Simulation summary

the product complex of the gas-phase ligand exchange SnCl4 + Al(CH3)3 → Sn(CH3)Cl3 + Al(CH3)2Cl, singlet
functional: ωB97X-D3(BJ)
r_Al–Cl (bond formed during the reaction): 2.20 angstrom
MBO of the Al–Cl bond that forms in the reaction: 0.82

the product complex of the gas-phase silylation Al(CH3)2Cl + Si2H6 → Al(SiH3)(CH3)2 + SiH3Cl, singlet
functional: ωB97X-D3(BJ)
scissile Al–Cl bond distance: 2.60 angstrom
bond order (Mayer) of the Al–Cl bond broken on going from reactants to products: 0.28
Si···Si separation for the bond broken by the reaction: 3.71 angstrom
Mayer BO for the Si-Si bond that undergoes cleavage: 0.03
r_Al–Si (bond formed during the reaction): 2.46 angstrom
MBO of the Al–Si bond that forms in the reaction: 0.87

product-side complex on the gas-phase ligand-exchange pathway from SiHCl3 + AlH3 to SiH2Cl2 + AlH2Cl, singlet spin state
functional: ωB97X-D3(BJ)
r_Al–Cl (bond formed during the reaction): 2.14 angstrom
MBO of the Al–Cl bond that forms in the reaction: 1.02

the product complex of the gas-phase ligand exchange Ta(CH3)3Cl2 + AlH3 → TaH(CH3)3Cl + AlH2Cl, singlet
functional: ωB97X-D3(BJ)
r_Al–Cl (bond formed during the reaction): 2.11 angstrom
MBO of the Al–Cl bond that forms in the reaction: 1.12

TS of the ligand exchange BCl3(g) + AlH(CH3)2(g) → BHCl2(g) + Al(CH3)2Cl(g), singlet channel, step 2 out of 2
functional: ωB97X-D3(BJ)
r_Al–Cl (bond formed during the reaction): 2.15 angstrom
MBO of the Al–Cl bond that forms in the reaction: 0.95

product-side complex on the gas-phase ligand-exchange pathway from CoCl2 + AlH3 to CoHCl + AlH2Cl, 2S + 1 = 4
functional: ωB97X-D3(BJ)
r_Al–Cl (bond formed during the reaction): 2.28 angstrom
MBO of the Al–Cl bond that forms in the reaction: 0.64

product-side complex on the gas-phase ligand-exchange pathway from ZnCl2 + AlH(CH3)2 to ZnHCl + Al(CH3)2Cl, singlet spin state
functional: ωB97X-D3(BJ)
r_Al–Cl (bond formed during the reaction): 2.30 angstrom
MBO of the Al–Cl bond that forms in the reaction: 0.58

precursor complex in the gas-phase ligand metathesis of Al(CH3)2Cl with AlH3 giving AlH(CH3)2 and AlH2Cl, singlet spin state
functional: ωB97X-D3(BJ)
r_Al–Cl (bond formed during the reaction): 3.87 angstrom
MBO of the Al–Cl bond that forms in the reaction: 0.00

intermediate minimum on the potential energy surface for the gas-phase ligand exchange Nb(CH3)3Cl2 + AlH3 → NbH(CH3)3Cl + AlH2Cl, in the singlet state, with the new bonds and those yet to be cleaved
functional: ωB97X-D3(BJ)
r_Al–Cl (bond formed during the reaction): 2.22 angstrom
MBO of the Al–Cl bond that forms in the reaction: 0.70

an intermediate of the gas-phase ligand exchange MoOCl4 + AlH(CH3)2 → MoH(O)Cl3 + Al(CH3)2Cl, singlet, with both the old and the new bonds
functional: ωB97X-V
r_Al–Cl (bond formed during the reaction): 2.22 angstrom
MBO of the Al–Cl bond that forms in the reaction: 0.74

intermediate minimum on the potential energy surface for the gas-phase ligand exchange Ta(CH3)3Cl2 + AlH3 → TaH(CH3)3Cl + AlH2Cl, in the singlet state, with the new bonds and those yet to be cleaved
functional: ωB97X-D3(BJ)
r_Al–Cl (bond formed during the reaction): 2.23 angstrom
MBO of the Al–Cl bond that forms in the reaction: 0.73

product-side complex on the gas-phase ligand-exchange pathway from ZnCl2 + Al(CH3)3 to Zn(CH3)Cl + Al(CH3)2Cl, singlet spin state
functional: ωB97X-D3(BJ)
r_Al–Cl (bond formed during the reaction): 2.30 angstrom
MBO of the Al–Cl bond that forms in the reaction: 0.60

gaseous AlCl2(NEt2)⁺, doublet, cation of: dichloro(diethylamido)aluminium
functional: ωB97X-D3(BJ)
Al(center)–Cl(ligand) distance: 2.041 angstrom
r(Al-N): 1.900 angstrom
angle between two Al–Cl bonds: 133 °
Cl–Al–N angle: 114 °

gaseous AlCl2⁺, singlet, cation of: aluminium dichloride
functional: ωB97X-D3(BJ)
Al(center)–Cl(ligand) distance: 1.993 angstrom
angle between two Al–Cl bonds: 180 °

product-side complex on the gas-phase ligand-exchange pathway from RhCl3 + AlI3 to RhCl2I + AlClI2, singlet spin state
functional: ωB97X-D3(BJ)
r_Al–Cl (bond formed during the reaction): 2.15 angstrom
MBO of the Al–Cl bond that forms in the reaction: 0.91

gaseous AlCl(NEtMe)⁺, singlet, rearranged, cation of: chloro(ethylmethylamido)aluminium
functional: ωB97X-D3(BJ)
r(Al-Cl): 2.018 angstrom
r(Al-N): 1.717 angstrom

gaseous AlCl2(NH2)⁺, doublet, cation of: amidodichloroaluminium
functional: ωB97X-D3(BJ)
Al(center)–Cl(ligand) distance: 2.025 angstrom
r(Al-N): 1.959 angstrom
angle between two Al–Cl bonds: 141 °
Cl–Al–N angle: 109 °